Compound	Symmetry	Case	Functional	Remark	Result
gaseous Si(NCO)3⁻	-	singlet, anion of: tris(isocyanato)silicon	ωB97X-D3(BJ)	-	net Hirshfeld charge on the Si atom 0.17 e; Hirshfeld charge on each isocyanato ligand -0.39 e
parallel bilayer of HfSe2 on ZrSe2 midway between AbC AbC and AbC BcA stacking	-	sites labeled bottom to top, uppercase for anions and lowercase for cations, strained to the same lattice parameter	HSE06-D3(BJ) on r2SCAN+rVV10 geometries	not checked against measurements	electrostatic potential jump from the vacuum below to the vacuum above 23.4 mV
gaseous Co(CO)2(NO)(CNMe)	-	name: dicarbonyl(methyl isocyanide)(nitrosyl)cobalt	binary-encounter-Bethe (BEB) theory on Hartree-Fock orbitals with an ωB97M-V threshold	not checked against measurements; its ionization threshold is unsure; Hartree-Fock's electronic state may differ from DFT's; spin-contaminated	total EI cross section (8 eV) 0.0605 Å²; total EI cross section (10 eV) 0.326 Å²; total EI cross section (12 eV) 0.681 Å²; total EI cross section (15 eV) 1.38 Å²; total EI cross section (20 eV) 3.44 Å²; total EI cross section (30 eV) 8.16 Å²
a-Al2O3 (7.2 OH/nm²)	-	band of the bend of OH bonded to two Al (the 5th highest in wavenumber of 6 such; one mode per cell), 1.1 nm² per periodic cell	DFT-PBEsol	not checked against measurements; one small patch, and a learned potential made the glass; rough, from few k-points	per-cell infrared absorption intensity summed over x and y in the surface plane 340 km/mol
Be + S system (two neutral atoms in free space)	-	sign convention: + for a positive S end, state: lowest found	scalar-relativistic r2SCAN	-	permanent dipole moment (PDM) at R = 0.3 Å -1.30 D; permanent dipole moment (PDM) at R = 0.35 Å -0.84 D; permanent dipole moment (PDM) at R = 0.4 Å -0.43 D; permanent dipole moment (PDM) at R = 0.45 Å -0.08 D; permanent dipole moment (PDM) at R = 0.5 Å 0.23 D; permanent dipole moment (PDM) at R = 0.6 Å 0.66 D
O solute atom in the [001]-tilt Σ5 (310) symmetric grain boundary of bcc Mo	-	1 solute atom per 0.78 nm²	RPBE	the same calculation in r2SCAN missed its lab check	min E_seg vs. interstitial solute in bulk Mo (E_seg < 0: segregation favored) -1.96 eV
defect-free O site near the all-amorphous interface of HfO2 on InGa3Zn2O8	-	0.1 Å into the amorphous HfO2 from interface 2, total charge +1, reaction: O-H → H on another O, sought towards the channel's middle	HISS	one path at one site in one model; not checked against measurements	ΔE‡ (forward) 0.13 eV; reverse reaction barrier 0.61 eV; reaction energy, ΔE -0.48 eV
abstraction reaction MoBr4 + SiH3 → MoBr3 + SiH3Br in the gas phase	-	-	r2SCAN-D4//ωB97X-D3(BJ)	the same calculation in ωB97M-V missed its lab check on activation energies	transition-state enthalpy relative to the free reactants at 298 K for the quartet pathway -37.9 kJ mol⁻¹
Si(111) whose top-layer Si atoms each carry one H	-	etch step (*Si)Ge(OH)3 → *Si(OH) + Ge(OH)2(g) (Ge(OH)2 leaving), 1.15 nm² slab cell	ωB97M-V//r2SCAN+rVV10	r2SCAN+rVV10 missed its lab check on desorption	reaction energy to the separated products 0.36 eV; ΔE_des of the gaseous product 0.44 eV
B2 RhAl	Pm-3m	-	optB88-vdW//rev-vdW-DF2	-	formation enthalpy at 298 K including harmonic vibrational contributions -1.072 eV/atom
gas-phase reaction Ni(tmeda)Cl2 → Ni(tmeda)Cl + Cl	-	tmeda: tetramethylethylenediamine	PBE0-D3(BJ)	not checked against measurements	298 K enthalpy of reaction 360.4 kJ mol⁻¹; ΔrS at 298 K, 1 bar 143 J/(mol K)
lone copper adatom on a pseudomorphic Mo monolayer film on Ru(0001)	-	-	transition-state theory on r2SCAN+rVV10	not checked against measurements; the added element's arrangement is assumed	hop frequency per pathway in the easiest direction at 25 °C 8.7e+10 s⁻¹
Ni(tmeda)Cl2 + Al(CH3)2 → Ni(tmeda)Cl + Al(CH3)2Cl with each species adsorbed on Al/Ni-terminated NiAl(110)	-	tmeda: tetramethylethylenediamine	RPBE//rev-vdW-DF2	only an estimate, as no saddle converged; further bonds break past the saddle	E_act vs. separately adsorbed reactants 0.35 eV
tetragonal (P42/nmc) Hf0.5Zr0.5O2	-	clamped to the polar phase's (101) plane at -3% biaxial strain, in its own lowest orientation, one quasi-random Hf16Zr16O64 cell	DFT-PBEsol	not checked against measurements	average high-frequency dielectric constant ε_∞ 5.36
amorphous In-Ga oxide (In:Ga = 1:2)	-	O atom (bonded to 2 In and 1 Ga; 2.54 Å from the defect) at interstitial H (charge -1; as H on metal; nearest metals In at 1.8 Å, In at 2.0 Å, Ga at 2.8 Å, In at 3.0 Å and In at 3.6 Å)	LAK on r2SCAN geometries	such values missed their lab check; a learned potential made the glass; usually not the lowest form at this charge; includes a lasting rearrangement of the glass	¹⁷O C_Q -3.36 MHz
amorphous In-Ga-Zn oxide (In:Ga:Zn = 3:1:1)	-	In atom (neighbours O at 2.04, 2.22, 2.23, 2.32 and 2.43 Å; H at 1.80 Å; nearest metal Ga at 2.93 Å; 1.8 Å from the defect) at an O vacancy holding one H (charge +1; as H on metal; the missing O was bonded to 2 In and 1 Zn; nearest metals In at 1.8 Å, Zn at 1.9 Å, In at 2.1 Å, In at 3.3 Å and Zn at 3.4 Å)	HSE06 on r2SCAN geometries	such values missed their lab check, which had only other elements; a learned potential made the glass; includes a lasting rearrangement of the glass	C_Q(¹¹⁵In) -377 MHz; η_Q 0.50
Si0.5Ge0.5(100)-(2×1), with one H on each dimer atom	-	etch step (*Ge)2(*GeH)SiH + H(g) → (*Ge)2SiH2 + *GeH• (H• breaking the Si-Ge dimer bond, from the Si side), at a site where one Si atom starts bonded to H at 1.49, Ge at 2.38, Ge at 2.39, Ge at 2.44 Å, 1.22 nm² cell	r2SCAN+rVV10	not checked against measurements; one random arrangement of the alloy	reaction energy ΔE_r from the isolated reactants to the product -1.45 eV
O2 adsorbed on bare bixbyite In2O3(111)	-	coverage 0.56 per nm², intact	ωB97M-V//r2SCAN+rVV10	not checked against measurements	energy of adsorption, negative when adsorption is favorable -0.22 eV
slab model of the orthorhombic Pca21 HfO2 (101) surface (free-standing, 8 cation layers)	-	c-axis polarization, per 36 Å² cell: 1 extra Cl⁻ on the positive side, 1 extra H⁺ on the negative side	HSE06 on r2SCAN+rVV10 geometries	not checked against measurements	E_surf (mean of both faces, relative to the crystal and free HCl at 0 K) 1.1 J/m^2; formation energy relative to monoclinic P21/c bulk and gas-phase HCl at 0 K 396.9 meV per cation; E_rel of the parent crystal (reference: bulk monoclinic P21/c) 72.4 meV per cation; ΔE_rxn per pair of charges added to the faces (clean-slab reference, HCl consumed, exothermic if negative) -3.545 eV
amorphous SiO2 surface with an OH density of 4.1 nm⁻²	-	reaction [C2H3O2]* + MoOF4 → F* + [C2H3O2]MoOF3 at a full inhibitor layer of acetic acid (bound by AcOH + OH* → C2H3O2* + H2O; 3.4 per nm²), less one molecule per cell,, cell footprint 1.45 nm², gas pressure set to 10 Pa	transition-state theory on ωB97M-V//r2SCAN+rVV10	not checked against measurements; one patch of a glass that a learned potential made; the slab has a lower form; with estimated vibrations	E_a,des of the gaseous product at 400 °C (Arrhenius) 0.83 eV; log10 k_des (k_des in s⁻¹) for the gaseous product at 400 °C 13.1
GaN in the NaCl (B1) structure containing 8.33% indium on the metal sites	-	relaxed lattice parameters and positions (zero stress), one Ga44In4N48 SQS, no configurational averaging	DFT-r2SCAN	the same calculation in r2SCAN+rVV10 missed its lab check	energy relative to the wurtzite phase 913.2 meV per formula unit
adsorbed TiCl4 on clean GaAs(110)	-	undissociated, 0.74 molecules/nm²	r2SCAN+rVV10	-	E_def(surface) 0.95 eV; adsorbate contribution to the deformation energy 3.13 eV; adsorbate-surface interaction energy E_int at the adsorbed geometry -5.04 eV; E_c^nl contribution to E_ads -0.45 eV; zero-point vibrational energy difference upon adsorption 0.02 eV; largest harmonic wavenumber of the adsorbed species 426 cm⁻¹
Li/Hf co-substituted wurtzite AlN with cation-site fractions of 12.5% Li and 25% Hf	-	relaxed lattice parameters and positions (zero stress), one Al30Hf12Li6N48 SQS, no configurational averaging	DFT-HSE06	not checked against measurements	unit-cell parameter a 3.299 angstrom; unit-cell parameter c 4.873 angstrom
monoclinic GaInO4Zn	P2/m	H–Zn complex (H_i–Zn_Ga), ordered cations, spin moment of 1 μB in the +1 charge state and 0 μB in the 0 charge state	DD-r2SCAN	such barriers missed their lab check, and real ones can be far lower	classical electron trapping barrier from configuration-coordinate potential energy curves, defect charge +1 before capture 0.81 eV